Computed values

The recoil ejection of Si(NH2) from the surface of Si(100)-(2×1), with one NH2 and one H on each dimer, and every NH2 on the same side of the row (single trajectory, recoil energy 8.5 eV, whole Si(NH2) group kicked along the outward surface normal, 3 Si–Si bonds to the surface, group's Si atom 2.25 Å below the topmost atom, 1.18 nm² cell, 0 K) was studied in r2SCAN molecular dynamics, where its atomic-sphere magnetic moment of the Si(NH2) group at t = 107.12 fs equals 0.16 μ_B and its atomic-sphere magnetic moment of the Si(NH2) group at t = 137.97 fs equals 0.24 μ_B.